{"compound": "Sc4Ir2PdZn", "space_group": "R-3m", "system": "neutral Pd-on-Zn antisite, 32-atom cell, from the pure elements", "method": "vdW-DF3-opt1", "remark": "doubtful: it includes the strain energy of another functional's geometry", "energy of formation [eV]": -1.06}
{"compound": "TiRhCuAl", "space_group": "F-43m", "system": "neutral Al-on-Ti antisite, 32-atom cell, from the pure elements", "method": "MACE-MPA-0 (machine-learned potential)", "energy of formation [eV]": 0.15}
{"compound": "CeNiB₄", "space_group": "I4/mmm", "system": "point defect V_Ce⁰ (21-fold site), 24-site supercell, all Δμ = 0 relative to the elemental phases", "method": "HSE06", "remark": "doubtful: it includes the strain energy of another functional's geometry", "energy of formation [eV]": 5.44}
{"compound": "YSc₅N₆", "space_group": "P4/mmm", "system": "point defect Y_Sc⁰ (site 3 of 3), 48-site supercell, all Δμ = 0 relative to the elemental phases", "method": "r²SCAN+D3(BJ)-ATM", "energy of formation [eV]": 0.84}
{"compound": "In4Ga2PAs5", "space_group": "C2", "system": "neutral Ga vacancy, 36-atom cell, from the pure elements", "method": "PET-OMAD-S (machine-learned potential)", "energy of formation [eV]": 3.12}
{"compound": "SrBi₂SnO₆", "space_group": "R3", "system": "point defect Oᵢ⁰, 30-site supercell, all Δμ = 0 relative to the elemental phases", "method": "rSCAN", "remark": "doubtful: it includes the strain energy of another functional's geometry", "energy of formation [eV]": 0.70}
{"compound": "Co₃Ga₃Ge", "space_group": "R3̄m", "system": "point defect V_Ge⁰, 28-site supercell, all Δμ = 0 relative to the elemental phases", "method": "PBEsol", "energy of formation [eV]": 1.22}
{"compound": "Ga₃AlNAs₃", "space_group": "Pm", "system": "point defect Al_Ga⁰ (site 3 of 3), 32-site supercell, all Δμ = 0 relative to the elemental phases", "method": "r²SCAN+D4", "remark": "doubtful: it includes the strain energy of another functional's geometry", "energy of formation [eV]": -0.70}